Computed values

According to LAK, tetragonal PtPd (I41/amd, tetragonal) has a mean atomic volume of 16 Å³ per atom.

According to DFT (PBEsol), NiCu4 (I4/m) has a mean atomic volume of 11 Å³ per atom.